## MoO2Br2, Cl substituting for O (site 2 of 2) in a sheet, 25% Cl
DFT (PBEsol) results
calculated widest gap near the Fermi level: 1.020 eV
calculated gap between filled and empty levels: 0.111 eV